Within GGA-PBEsol, VW8Mo4 (space group R-3m) is found to have a volume of 15.4 Å3/atom.

Within HISS, FePt<sub>2</sub>Pd<sub>2</sub>Ni<sub>3</sub> (space group No. 10) is found to have a volume of 13.8 Å3/atom.

Sc3PdO (space group Cmcm) was studied in GGA-PBEsol, where its volume equals 16.1 Å3/atom.

Within GGA-PBEsol, Sr<sub>2</sub>P (space group No. 166) is found to have a volume of 40.7 Å3/atom.

Within GGA-PBEsol, Rb<sub>4</sub>KNaAs<sub>2</sub> (space group No. 187) is found to have a volume of 37.4 Å3/atom.

K<sub>3</sub>OBr (space group No. 127) was studied in GGA-PBEsol, where its volume equals 27.5 Å3/atom.

Rb<sub>2</sub>OsF<sub>6</sub> (space group No. 225) was studied in GGA-PBEsol, where its volume equals 17.8 Å3/atom.

Within r2SCAN meta-GGA, FrLi2As (space group Pmmn) is found to have a volume of 27.7 Å3/atom.

TiW (space group Cmme) was studied in r2SCAN meta-GGA, where its volume equals 16.4 Å3/atom.

Within EAM (force field), TiTa<sub>2</sub>W<sub>4</sub> (space group No. 12) is found to have a volume of 16.6 Å3/atom.

CuCdHgAlSe4 (space group I-4) was studied in GGA-PBEsol, where its volume equals 24.6 Å3/atom.

TaIr<sub>2</sub>Cu (space group No. 139) was studied in r2SCAN meta-GGA, where its volume equals 14.4 Å3/atom.

Cd<sub>2</sub>TeSe (space group No. 26) was studied in Stillinger-Weber (force field), where its volume equals 30.7 Å3/atom.

Within MACE-MPA-0 (machine-learned potential), Ta<sub>3</sub>WC<sub>4</sub> (space group No. 12) is found to have a volume of 11.0 Å3/atom.

Within r2SCAN meta-GGA, In<sub>2</sub>TiO<sub>3</sub> (space group No. 62) is found to have a volume of 17.8 Å3/atom.

Ta2PtAl3 (space group P63/mmc) was studied in r2SCAN meta-GGA, where its volume equals 15.4 Å3/atom.

Ti<sub>2</sub>MoPd (space group No. 225) was studied in r2SCAN meta-GGA, where its volume equals 15.4 Å3/atom.

ScAl2 (space group P6/mmm) was studied in r2SCAN meta-GGA, where its volume equals 18.2 Å3/atom.

Fe<sub>2</sub>Ni<sub>3</sub>Al<sub>3</sub> (space group No. 38) was studied in PET-OMat-S (machine-learned potential), where its volume equals 11.8 Å3/atom.

Cs<sub>3</sub>F<sub>2</sub>Cl (space group No. 164) was studied in r2SCAN+rVV10, where its volume equals 30.5 Å3/atom.

Sr<sub>2</sub>ZnAsBi (space group No. 36) was studied in PET-OMat-S+D3(BJ) (machine-learned potential), where its volume equals 30.1 Å3/atom.

Within HISS+SOC, Nb<sub>2</sub>WSiGe (space group No. 26) is found to have a volume of 15.4 Å3/atom.

Within HSE12, Li<sub>5</sub>ZnCu (space group No. 5) is found to have a volume of 15.9 Å3/atom.

Within r2SCAN meta-GGA, Al2W5 (space group R-3m) is found to have a volume of 15.6 Å3/atom.

Zr6SeS3 (space group Amm2) was studied in r2SCAN meta-GGA, where its volume equals 20.2 Å3/atom.

MoRh<sub>2</sub>Cu (space group No. 139) was studied in HSE03, where its volume equals 13.5 Å3/atom.

La<sub>4</sub>GeP<sub>2</sub>Se (space group No. 2) was studied in PET-MAD-S 1.6 (machine-learned potential), where its volume equals 28.7 Å3/atom.

Within GGA-PBEsol, Nb<sub>8</sub>Zn<sub>2</sub>C<sub>4</sub>AsP (space group No. 44) is found to have a volume of 14.0 Å3/atom.

Within r2SCAN meta-GGA, Fe<sub>10</sub>CoPd (space group No. 12) is found to have a volume of 12.1 Å3/atom.

Zr<sub>2</sub>Sn (space group No. 139) was studied in GGA-PBEsol, where its volume equals 21.8 Å3/atom.

Nb<sub>3</sub>Hf<sub>2</sub>VGeSi<sub>2</sub> (space group No. 38) was studied in SevenNet-l3i5 (machine-learned potential), where its volume equals 17.2 Å3/atom.

Within r2SCAN meta-GGA, Ni<sub>7</sub>Cu<sub>5</sub> (space group No. 25) is found to have a volume of 10.9 Å3/atom.